First-principles data

1. LaCoH₆ [R-3m], lanthanum-site neodymium, 1 in 4: GGA-PBEsol energy of substitution 0.4 eV
2. Al₇As₄Sb₃ [Imm2]: r²SCAN unit-cell parameter a 4.167 Å, b lattice parameter 29.18 Å, unit-cell parameter c 5.881 Å
3. Mg2Ru2Sn [P4/mbm], (100) surface, 6.6 Å film: r²SCAN+SOC (remark: doubtful: it includes the strain energy of another functional's geometry) surface energy per unit area 1.5 J/m²
4. FrAsH [C2/m], neutral hydrogen monovacancy, 36-atom cell: RS-DDH theoretical E_gap (HOMO-LUMO) 1.218 eV, total spin moment per cell 1 μB, highest spin magnetic moment among all atomic sites 0.233 μB
5. Fe2Ir4Pt3 [C2/m]: PBEsol+SOC (remark: not the ground state) DOS near EF (about ±0.4 eV) 1.101 states/eV per atom, highest spin magnetic moment among all atomic sites 2.628 μB, maximum absolute m_orb over all atomic sites 0.101 μB
6. LaGa2Al2 [I4/mmm]: HSE DOS near EF (about ±0.4 eV) 0.373 states/eV per atom
7. Rh₄CuNiAl₆ [C2/m]: HSE energy relative to the composition-weighted average of Rh₂CuAl₃ and Rh₂NiAl₃ in their Cmmm forms 1.477 meV atom⁻¹
8. TaW5Mo6 [Immm], (001) surface, 20.1 Å film: EAM (force field) surface energy per unit area 2.4 J/m²
9. CsAsF4 [C2], (100) surface, 15.2 Å film: r²SCAN-L (remark: doubtful: it includes the strain energy of another functional's geometry) surface energy per unit area 0.1 J/m²
10. (1 1 0) Ru₂Co₂CuAl₅ surface [P4/mmm], 8.4 Å film: r²SCAN work function Φ 4.9 eV
11. YScGa₂N₄ [P2/m], neutral interstitial fluorine, 32-atom cell, from the pure elements: OFR2 (remark: doubtful: it includes the strain energy of another functional's geometry) defect formation enthalpy ΔHf -0.5 eV
12. Ru2CoNi3Al6 [P3m1], neutral Al-on-Ni antisite (site 1 of 3), 36-atom cell: HISS DOS near EF (about ±0.4 eV) 0.243 states/eV per atom
13. FrNbOBr₄ [C2]: RS-DDH theoretical width of the largest electronic gap close to EF 3.760 eV, theoretical E_gap (HOMO-LUMO) 3.760 eV
14. Cu₄Zn₂Ge₂SeS₃Te₄ [Cm]: GGA-PBEsol heat of formation -0.2 eV per atom
15. CdInAlSe4 [I-4]: DD-RSH-CAM theoretical width of the largest electronic gap close to EF 2.849 eV, theoretical E_gap (HOMO-LUMO) 2.849 eV
16. HfAgZn, (100) film, about 8 Å thick (on the ordered crystal's own axes), with Au for the outermost Ag: r²SCAN-L work function Φ 4.0 eV
17. Na₂AgTlF₆ [R3], neutral thallium-on-silver antisite, 40-atom cell: HSE theoretical width of the largest electronic gap close to EF 3.244 eV, theoretical E_gap (HOMO-LUMO) 3.244 eV
18. BaMgAu [P-6m2], neutral interstitial carbon, 24-atom cell, from the pure elements: HSE (remark: doubtful: it includes the strain energy of another functional's geometry) defect formation enthalpy ΔHf 2.1 eV
19. Hf₂MnRh [P4/mmm]: r²SCAN (remark: doubtful) average Fermi velocity 3.158 10⁵ m/s
20. Cs2Mg2KTlTe4 [Cm]: r²SCAN average volume per atom 42 Å³ per atom
21. (1 0 1) Sc₃Ru₂Au surface [P4/mmm], 12.3 Å film: HISS DOS near EF (about ±0.2 eV) 0.359 states/eV per atom
22. φ-AgIn₂ [I4/mcm], silver-site iridium, 1 in 8: r²SCAN DOS near EF (about ±0.4 eV) 0.374 states/eV per atom
23. Fe₆Co [R-3m]: MEAM (force field) Voigt–Reuss–Hill shear modulus 83.37 GPa, Hill Young's modulus EH 217.7 GPa, C11 330.5 GPa, C12 127.8 GPa, C13 99.54 GPa, C33 365.4 GPa
24. Ta₂NbW₅Ge₂Si₁₄ [P4mm], far pair: mBEEF DOS near EF (about ±0.4 eV) 0.227 states/eV per atom